First-principles data

Crystal	Symmetry	System	Functional	Result
NaLi<sub>3</sub>B<sub>2</sub>F<sub>10</sub>	C2/m	biaxially strained by +0.5% in the (001) plane	GW (G0W0@HSE06)	calculated band gap 12.55 eV
TaFe2Rh	I4/mmm	-	PBEsol	lowest optical phonon at the zone centre (negative if imaginary) 134.2 cm⁻¹